(111)-oriented CoSi2 with a bare surface ending in the atomic planes Si, Co, Si, Ta atom (in Cl3Ta; bonded to 3 Cl, and to 4 Si and 3 Co of the surface) of reacted TaCl5 (split into Cl3Ta (on Co and Si), Cl (on Si) and Cl (on Co and Si)), surface coverage 0.91 nm⁻² | r²SCAN on r²SCAN+rVV10 geometries (remark: other products may be lower) | ground-state q_Bader(Ta) 1.59 e | q_Bader(Ta) with the core hole (hole charge included) 0.97 e | adsorbate Bader electron gain in the core-hole state (overstates charge transfer) 1.49
bare cubic TaN(100), distorted, surface Ta atom (bonded to 5 N, and to Cl of the adsorbate; 0.6 Å below the adsorbate-free surface's top heavy atom; one of 4 alike) beside intact adsorbed HfCl4, coverage 0.65 per nm² | r²SCAN on r²SCAN+rVV10 geometries (remark: the thin slab distorts; the surface is metastable, as it has a lower form) | ground-state q_Bader(Ta) 1.74 e | q_Bader(Ta) with the core hole (hole charge included) 1.25 e | range (max − min) of Ta 4f7/2 shifts over like atoms in the initial-state approximation 0.24 eV
Ir(111), with a quarter layer of O in fcc hollows (2×2), Ta atom (in Cl4Ta; bonded to 4 Cl, and to O and 2 Ir of the surface) of reacted TaCl5 (split into Cl4Ta (on Ir and O) and Cl (on Ir)), coverage 0.98 per nm² | r²SCAN on r²SCAN+rVV10 geometries (remark: other products may be lower) | ground-state q_Bader(Ta) 2.32 e | q_Bader(Ta) with the core hole (hole charge included) 1.91 e | adsorbate Bader electron gain in the core-hole state (overstates charge transfer) 1.20
pristine Mo(110), Ta atom (in Cl3Ta; bonded to 3 Cl, and to 4 Mo of the surface) of reacted TaCl5 (split into Cl3Ta (on Mo) and 2 × Cl (on Mo)), surface coverage 0.89 nm⁻² | r²SCAN on r²SCAN+rVV10 geometries (remark: other products may be lower) | ground-state q_Bader(Ta) 1.39 e | q_Bader(Ta) with the core hole (hole charge included) 0.86 e | adsorbate Bader electron gain in the core-hole state (overstates charge transfer) 1.36
single Ta atom on free-standing ML 1H-MoS2 with one empty S column, relaxed adsorption geometry | r²SCAN+rVV10 | Bader charge of Ta 0.92 e | local magnetic moment on the Ta atom from Hirshfeld partitioning 0.00 μB | net spin magnetization 1 μB | shortest Ta–Mo distance d_min 2.50 Å | shortest Ta–S distance d_min 2.63 Å
amorphous SiO2 surface at a coverage of 4.1 OH per nm², Ta atom (in C10H31N5Ta; bonded to 5 N, and to O of the surface) of reacted Ta(NMe2)5 (turned into C10H31N5Ta (with H from the slab, on O)), surface coverage 0.69 nm⁻² | r²SCAN on r²SCAN+rVV10 geometries (remark: one small patch, and a learned potential made the glass; the surface is metastable, as it has a lower form; other products may be lower) | ground-state q_Bader(Ta) 2.66 e | q_Bader(Ta) with the core hole (hole charge included) 2.38 e | adsorbate Bader electron gain in the core-hole state (overstates charge transfer) 0.15
corundum (Al2O3), interstitial tantalum atom, charge +3, atom: Ta with 6 O at 1.90 to 2.31 Å, part of the defect | r2SCAN | Ta Bader charge q (ground state) 1.77 e
cubic NiAl (Pm-3m, no. 221), tantalum diffusion via vacancies, Al-site substitutional–vacancy pair, vacancy also on the Al site | r2SCAN | QTAIM (Bader) net atomic charge of Ta at the saddle point 1.18 e | magnetic moment of Ta at the transition state 0.0 μB | relaxation volume at the saddle point 6.1 Å³ | d_min(Ta-Ni) at the TS 2.47 Å | d_min(Ta-Al) at the TS 2.84 Å
hexagonal Re (P63/mmc, no. 194), tantalum on a lattice site | r2SCAN | Bader charge on Ta 1.23 e | μ(Ta) 0.0 μB | relaxation volume 3.5 Å³ | closest Ta-Re contact 2.78 Å
Ta interstitial in a-TiSi, relaxed from the largest voids, site-averaged | r2SCAN (remark: a learned potential made the glass) | q_Bader(Ta) at the energy minimum 0.54 e | VB(Ta), relaxed site 17.0 Å³ | local magnetic moment of Ta in the relaxed position 0.0 μB | distance from Ta to its nearest neighbor at rest 2.51 Å
amorphous HfO2 layer between (001)-oriented TaN electrodes, Ta atom (bonded to 6 N at 2.21 to 2.29 Å and 1 Ta at 2.75 Å; 2.2 Å into the electrode from the electrode's outer plane) in a stack | r2SCAN (remark: one small model of the interface) | q_Bader(Ta) in the ground state 1.69 e
Ru(0001), with a quarter layer of O in hcp hollows (2×2), Ta atom (bonded to 5 F, and to O of the surface) of intact adsorbed TaF5, coverage 0.99 per nm² | r²SCAN on r²SCAN+rVV10 geometries | ground-state q_Bader(Ta) 3.13 e | q_Bader(Ta) with the core hole (hole charge included) 2.88 e | adsorbate Bader electron gain in the core-hole state (overstates charge transfer) 0.93
Ta adatom on a free-standing 1T-SnS2 monolayer with a nearest-neighbour S divacancy across the layer, one vacancy in the top and one in the bottom face, relaxed adsorption geometry | r²SCAN+rVV10 | Bader charge of Ta 1.45 e | local magnetic moment on the Ta atom from Hirshfeld partitioning 0.39 μB | net spin magnetization 1 μB | shortest Ta–S distance d_min 2.36 Å | shortest Ta–Sn distance d_min 2.91 Å
single tantalum adatom on an unsupported perfect monolayer of h-BN, relaxed adsorption geometry | r²SCAN+rVV10 | Bader charge of Ta 0.28 e | local magnetic moment on the Ta atom from Hirshfeld partitioning 4.18 μB | net spin magnetization 5 μB | shortest Ta–N distance d_min 2.29 Å | shortest Ta–B distance d_min 2.70 Å
single Ta atom on a suspended 1T-PtSe2 monolayer containing a single Pt vacancy, adsorbed from above | r²SCAN+rVV10 (remark: the atom pulls one of the sheet's from its place) | Bader charge of Ta 1.86 e | local magnetic moment on the Ta atom from Hirshfeld partitioning 0.35 μB | net spin magnetization 1 μB | shortest Ta–Se distance d_min 2.49 Å | shortest Ta–Pt distance d_min 3.25 Å
clean RuAl(110), Ta atom (bonded to 5 F, and to 2 Ru and Al of the surface) of intact adsorbed TaF5, surface coverage 1.00 nm⁻² | r²SCAN on r²SCAN+rVV10 geometries | ground-state q_Bader(Ta) 2.68 e | q_Bader(Ta) with the core hole (hole charge included) 2.29 e | adsorbate Bader electron gain in the core-hole state (overstates charge transfer) 1.15
WSi2 (I4/mmm), Ta on W's site at the stacking fault on (110), with a shift of 1/4[1-11] | r2SCAN | QTAIM charge of Ta in the site adjacent to the fault plane 0.80 e | dNN(Ta), site closest to fault plane 2.595 Å | Bader charge on Ta in the bulk-like region far from the fault 0.79 e | dNN(Ta) far from the fault 2.611 Å | defect relaxation volume away from the fault, in the bulk-like region 2.8 Å³
gaseous tantalum pentaiodide (TaI5), Ta atom (bonded to 5 I), isolated molecule | r²SCAN on r²SCAN+rVV10 geometries | ground-state q_Bader(Ta) 1.82 e | q_Bader(Ta) with the core hole (hole charge included) 1.31 e
rutile SnO2 (P42/mnm, no. 136), gallium incorporated on the tin sublattice complexed with tantalum incorporated on the tin sublattice, charge 0, atom: Ta with 6 O at 1.93 to 2.06 Å, part of the defect | r2SCAN | Ta Bader charge q (ground state) 2.98 e
Ta interstitial in a-Ta50N32O18, relaxed from the largest voids, site-averaged | r2SCAN (remark: a learned potential made the glass) | q_Bader(Ta) at the energy minimum 1.88 e | VB(Ta), relaxed site 13.5 Å³ | local magnetic moment of Ta in the relaxed position 0.0 μB | distance from Ta to its nearest neighbor at rest 1.96 Å